Calculated properties

uncovered (111) face of aluminum, C atom (in C4H10Ga; bonded to 2 H, C and Ga; one of 2 alike) of reacted GaEt3 (split into C4H10Ga (on Al) and C2H5 (on Al)), 0.91 nm⁻² coverage
functional: r2SCAN on r2SCAN+rVV10 geometries
remark: other products may be lower
Bader charge of C (ground state): -0.31 e
Bader charge of C (with the core hole, counting its charge): -1.14 e
adsorbate's gain of Bader electrons with the core hole (which overstates the charge transfer): 0.71

Al2Sc (Fd-3m), free-standing 0.8 nm diameter [110] nanowire, 15 atoms per repeat, as Al10Sc5
functional: r2SCAN
remark: this method missed its lab check on elements' work functions; magnetic here, unlike the bulk, perhaps spuriously
work function: 3.62 eV

the reaction Pt(CH3)2(cod)* + O* → Pt(CH2)(CH3)(cod)* + OH* on Pt(111), cod: 1,5-cyclooctadiene
functional: harmonic transition-state theory on rev-vdW-DF2
remark: this method missed its lab check on barriers; a lower path, on which other bonds change too, may exist; a much lower path may exist
log10 of the forward rate constant in s⁻¹ (200 °C, per site at unit coverages): -2.8
log10 of the forward rate constant in s⁻¹ (300 °C, per site at unit coverages): 0.0
log10 of the forward rate constant in s⁻¹ (400 °C, per site at unit coverages): 1.9

aqueous conversion of [Ca(C4H5O6)(H2O)7]⁺ (square antiprismatic, singlet, ligand bound by 1 carboxyl O, protonated at alcohol O ×2 and carboxyl O) to [Ca(C4H5O6)(H2O)6]⁺ (capped trigonal prismatic, singlet, ligand bound by 1 carboxyl O, protonated at alcohol O ×2 and carboxyl O), balanced by liquid water; ligand, in any protonation state: L-tartrate
functional: r2SCAN-D4/SMD//B3LYP-D4 with no outer waters
remark: not checked against measurements
standard Gibbs energy change at 25 °C: -1.6 kJ/mol